BEEF-vdW + harmonic transition-state theory on rescaled rev-vdW-DF2 geometries and vibrations gives diffusion of subsurface H toward the Ru(10-11) surface (the most weakly bound atom of an adsorbed layer of 10.6 H atoms/nm² (7 per cell), with the others left on the surface, from its most stable site up to 2.15 Å deep to that on the surface, no tunneling) (remark: not checked against measurements; the saddle leads to a state with another adatom moved) a log10 of the rate constant in s⁻¹ (200 °C) of 9.9, a log10 of the rate constant in s⁻¹ (300 °C) of 10.4 and a log10 of the rate constant in s⁻¹ (400 °C) of 10.8.
PBEsol on HSE06 geometries gives a substitutional germanium impurity at the aluminum site next to a nitrogen vacancy (GeAl–VN) in AlN (charge -3, spin 1/2, about Cs symmetry, nucleus: Ge with 3 Al at 2.34 to 2.37 Å, part of the defect and with the most spin) (remark: the isotropic part lacks core polarization) an isotropic ⁷³Ge hyperfine coupling a of -337 MHz and an axial ⁷³Ge hyperfine coupling b (A∥ = a + 2b) of -14.5 MHz.
RPBE on r2SCAN geometries gives the recoil ejection of Br from the surface of amorphous HfO2 with 6.7 OH per 100 Å², then with 3.3 OH per 100 Å² replaced by Br (kick along the outward normal to the Br atom, which has 2 Br-Hf bonds to the surface and lies 2.00 Å below the highest atom, 1.19 nm² cell at 0 K) (remark: not checked against measurements; a learned potential made the glass) a frozen-atom removal energy (to take neutral Br far away with every atom frozen) of 4.65 eV.
PBEsol on rescaled r2SCAN geometries gives C trapped at a vacancy of Nb in NbSi2 (P6222) (C next to 4 Si) (remark: not checked against measurements) a binding energy of interstitial C to the vacancy (positive if they attract, without zero-point energy) of 0.88 eV and a binding energy of interstitial C to the vacancy (positive if they attract, with zero-point energy from r2SCAN) of 0.87 eV.
r2SCAN+rVV10 on rev-vdW-DF2 geometries predicts that an ordered monolayer of the sulfonic acid C6H6O3S (R-SO3H → RSO3* + H*, R = phenyl, H* on a surface anion) on adsorbate-free GaN(10-10) (3.04 molecules per nm², 1 per cell) (remark: not checked against measurements) has a reaction energy per molecule (from the uncoated surface and the gas, negative if favourable) of -4.38 eV.
r2SCAN meta-GGA gives B trapped at a vacancy of Mo in MoP (P-6m2) (B next to 3 P and 3 Mo) a Bader charge of B of -0.07 e and a Bader volume of B of 7.7 Å³.
transition-state theory on HSE06-D3(BJ)//r2SCAN+rVV10 with a CCSD(T) cluster correction predicts that the etch step (*N)SiF3 + HF(g) + NH3(g) → *NH + NH3(g) + SiF4(g) (HF breaking the last Si-N back bond, with NH3 as the proton's relay; once the site has reacted with 2 HF) on β-Si3N4(0001) with 6.0 F and 6.0 NH per nm² (1.50 nm² cell) (remark: r2SCAN+rVV10 missed its lab check on barriers; this method's largest rise lies between other states) has a log10 of the rate constant of crossing the barrier in s⁻¹ (from an intermediate, 25 °C) of -4.8, a log10 of the rate constant of crossing the barrier in s⁻¹ (from an intermediate, 250 °C) of 2.8 and a log10 of the rate constant of crossing the barrier in s⁻¹ (from an intermediate, 600 °C) of 6.9.
r2SCAN ΔSCF on r2SCAN+rVV10 geometries gives an O atom (bonded to H and O; donating an H bond to F) of intact adsorbed H2O2 on amorphous Al2O3 bearing 7.2 fluorine atoms per square nanometer (coverage 0.90 per nm²) (remark: its lab check passed, but had no case like this; one small patch, and a learned potential made the glass; the surface is metastable, as it has a lower form; a bond of the surface opens) an initial-state part of the O 1s shift (relative to the substrate's own line) of 2.19 eV.
rev-vdW-DF2 gives an ordered monolayer of the phosphonic acid C11H25O3P (R-PO(OH)2 → RPO3H* + H*, R = undecyl, H* on a surface anion) on unpassivated (10-10) face of wurtzite ZnO (remark: this kind of calculation missed its lab check; at one density or more, a proton has passed between the heads, so the equation gives their average form; at one density or more, protons moved, so the layer isn't quite the equation's product) a packing density with the lowest energy per molecule (out of 2.39, 2.98 and 3.98) of 2.39 molecules/nm².
RPBE//r2SCAN+rVV10 gives the removal of one surface atom as CuBr(g) on initially clean Cu2O(111) with 2.4 adsorbed HBr molecules per nm² (1.24 nm² cell) (remark: not checked against measurements; a rebuilt layer, which a real surface needn't reach; an upper bound; its electronic state is in doubt) a removal energy (at the easiest site found, with any ligands taken from the surface) of 1.65 eV.
r2SCAN meta-GGA predicts that an O atom (bonded to 3 In and 1 Zn at 1.93 to 2.20 Å) in amorphous indium zinc oxide with an atomic In:Zn ratio of 2:1 (defect-free, quenched sample 3) (remark: such values missed their lab check; a learned potential made the glass) has a quadrupole coupling C_Q of ¹⁷O of -2.85 MHz and a field-gradient asymmetry η of 0.61.
ωB97M-V/SMD//B3LYP-D4 predicts that the breaking of the Ti-O bond in a cluster model of TiO2, Ti(OH)3-OTi(OH)3, on reaction with HF2⁻ in the aqueous phase (1 further explicit water, etchant at 1 mol/L, a path on which the metal first binds the new group) (remark: this method missed its lab check; includes the metal's uptake of water; the metal may hold too few waters; with so few waters the separated reactants lie too high, so the etchant seems too reactive; forms with a further bridge, which can be much lower, were left out) has a Gibbs energy of the reactant complex relative to the separated reactants (25 °C) of 0.4 kJ/mol, a Gibbs energy of the first transition state relative to the separated reactants (Ti-F forms, 25 °C) of 10.1 kJ/mol, a Gibbs energy of the first intermediate relative to the separated reactants (with the bond whole and a new group other than water on the metal, 25 °C) of -20.2 kJ/mol, a Gibbs energy of the second transition state relative to the separated reactants (Ti-F forms, 25 °C) of -17.1 kJ/mol, a Gibbs energy of the second intermediate relative to the separated reactants (with the bond whole and a new group other than water on the metal, 25 °C) of -54.1 kJ/mol and a Gibbs energy of the third transition state relative to the separated reactants (Ti-O breaks, 25 °C) of -9.8 kJ/mol.
BEEF-vdW on rev-vdW-DF2 geometries gives an ordered monolayer of the carboxylic acid C12H25NO2 (R-COOH → RCOO* + ½ H2, R = 11-aminoundecyl) on bare RuAl(110) (remark: this kind of calculation missed its lab check; r2SCAN+rVV10's magnetism here may be an artefact) a packing density with the lowest energy per molecule (out of 3.19, 3.99 and 5.32) of 3.99 molecules/nm².
ωB97M-V/SMD//B3LYP-D4 gives the aqueous cleavage of the Si-C bond of SiH-CH2 at a corner of the cage Si4(CH2)6, whose other corners bear H (a cluster model of SiC) by OH⁻ (3 further explicit waters, etchant at 1 mol/L, direct path with no adduct) (remark: this method missed its lab check) a Gibbs energy barrier at 25 °C (largest rise from the reactants or any minimum reached first) of 131.2 kJ/mol, a log10 of the Eyring rate per bond in s⁻¹ (25 °C, 1 mol/L of etchant) of -10.2 and a log10 of the second-order Eyring rate constant per bond in L mol⁻¹ s⁻¹ (25 °C, dilute limit) of -10.2.
HSE06 hybrid DFT predicts that an N vacancy with added 2 H near the interface of SiO2 on the polar faces of Al0.25Ga0.75N (1.3 Å into the Al0.25Ga0.75N from interface 1, the metal face, (0001), of Al0.25Ga0.75N against SiO2) (remark: one site in one model; its depth differs with its charge; this method missed its lab check) has an isotropic Ga-69 hyperfine coupling of the atom with the most spin (charge state -2) of 4746.1 MHz.
PBEsol on HSE06 geometries predicts that an O vacancy (charge +2; 2.2 Å into the amorphous InGaZn4O7 from the interface; nearest its centre are Zn at 2.4 Å, Zn at 2.4 Å and Zn at 2.5 Å) in a stack of amorphous Al2O3 on amorphous InGaZn4O7 (remark: atoms' shifts narrowly missed their lab check; one small model of the interface) has an initial-state Zn 2p binding-energy shift caused by the defect (one atom 2.4 Å from the defect's centre, the lower in value of 2 sorts there) of 1.24 eV, an initial-state Zn 2p binding-energy shift caused by the defect (one atom 2.4 Å from the defect's centre, the higher in value of 2 sorts there) of 1.35 eV, an initial-state Zn 2p binding-energy shift caused by the defect (one atom 2.5 Å from the defect's centre) of 1.44 eV, an initial-state Zn 2p binding-energy shift caused by the defect (one atom 2.6 Å from the defect's centre) of 1.34 eV, an initial-state O 1s binding-energy shift caused by the defect (one atom 2.6 Å from the defect's centre) of 1.04 eV and an initial-state O 1s binding-energy shift caused by the defect (one atom 2.7 Å from the defect's centre) of 0.98 eV.